Calculations on WNi3 in P6_3/mmc, no. 194 with SevenNet-l3i5 (machine-learned potential) yield a bulk elastic modulus of 248 GPa.
Calculations on Ta5W3 in Cmmm, no. 65 with EAM (force field) yield a bulk elastic modulus of 230 GPa.